DFT results

Sn4SiGe3 (R3m) / DFT-PBEsol (remark: without LO-TO splitting) / maximum zone-center phonon frequency (no LO-TO splitting) 318 cm⁻¹
NaCdAs (F-43m) / PET-MAD-S 1.6 (machine-learned potential) / G_Hill 26.35 GPa / Hill-averaged Young's modulus 65.96 GPa / single-crystal elastic constant C11 81.24 GPa / single-crystal elastic constant C12 25.81 GPa / single-crystal elastic constant C44 25.47 GPa / Poisson's ratio (Hill) 0.252
Mo2RuIr5Al4 (I4/mmm), ε_[100] = +0.8%, uniaxial / DFT-HSE06 / volume 13.7 Å³/atom
BeB2C2 (Pnnm) / DFT-HSE06 / calculated minimum vertical band gap 2.642 eV
Ti3RuAl2N2 (P3m1) / DFT-HSE06 / calculated band gap 0.00 eV
NaFeO3 (R-3) / DFT-r2SCAN / frequency of the lowest Γ-point optical mode (negative values denote imaginary frequencies) 191.9 cm⁻¹
CuPb2As3 (Cc), biaxial ε_∥ = -1.5%, (010) plane / HISS+SOC / calculated band gap 0.00 eV
In4AlN5 (R3m), ε_[1-100] = -4.5%, uniaxial / DFT-PBEsol / volume 14.2 Å³/atom
Mg5HgS2Se2Te2 (P1) / PET-OMAD-S (machine-learned potential) / G_Hill 13.53 GPa / Hill-averaged Young's modulus 36.87 GPa / Poisson's ratio (Hill) 0.363 / longitudinal wave velocity of the polycrystalline aggregate 3.942 km/s / S-wave velocity of the polycrystalline material 1.830 km/s / Debye temperature Θ_D from the average sound velocity 203.6 K
HgCd4STe4 (R3m), +1.6% biaxial strain in the (0001) plane, other dimensions held / MACE-MPA-0 (machine-learned potential) / frequency of the lowest Γ-point optical mode (negative values denote imaginary frequencies) 19.43 cm⁻¹
AgMnInS3 (P1), biaxial ε_∥ = -1%, (001) plane / Hartree-Fock / volume 26.8 Å³/atom
ZnAl2SnO6 (R3) / DD-r2SCANH / calculated band gap 5.94 eV
In2SSe2 (Imm2) / vdW-DF3-opt1 / calculated band gap 0.66 eV
Cu2ZnSiS2Te2 (C2) / PET-OMat-S (machine-learned potential) / volume 22.4 Å³/atom
Sc4Te5S (P-1) / PET-OMAD-S (machine-learned potential) / B_0 45 GPa
h-BN (P63/mmc), -1.5% uniaxial strain along [1-100] / RS-DDH / calculated band gap 6.31 eV; vs experiment: unstrained BN (hexagonal, P63/mmc): band gap 6.4 eV (approximate)
Mg4GeSiO8 (P3m1) / DFT-r2SCAN / volume 10.7 Å³/atom
AlGaS2F2 (Pm) / vdW-DF-C09 / maximum phonon frequency at Γ (simulation cell) 776.4 cm⁻¹
HfPd (P21/m) / DFT-PBEsol (remark: doubtful: it relaxed to a cell whose proportions differ from the given one's by over 8%) / D(E) averaged from about 0.2 eV below to about 0.2 eV above E_F 0.668 states/eV per atom / Fermi velocity averaged over the Fermi surface 2.895 10⁵ m/s / orientationally averaged unscreened plasma frequency 3.480 eV / ρ_0λ averaged over transport directions 16.24 10⁻¹⁶ Ω m²
Mg4LaY (F-43m), -4.5% biaxial strain in the (110) plane / DFT-r2SCAN / frequency of the lowest Γ-point optical mode (negative values denote imaginary frequencies) 71.98 cm⁻¹
CoCN2 (P63/mmc), -3% biaxial strain in the (0001) plane / DFT-PBEsol (remark: without LO-TO splitting) / maximum zone-center phonon frequency (no LO-TO splitting) 1930 cm⁻¹
Ti2Pd2LiAg (Amm2) / MACE-MPA-0 (machine-learned potential) / B_0 112 GPa
KLuO2 (P63/mmc) / DFT-PBEsol / hole eff. mass (directional harmonic avg.) 1.210 m0 / G_Hill 56.56 GPa / Hill-averaged Young's modulus 141.0 GPa / single-crystal elastic constant C11 212.8 GPa / single-crystal elastic constant C12 56.86 GPa
Ga4PN3 (Pm-3m) / r2SCAN+SOC / ΔH_f 0.27 eV/atom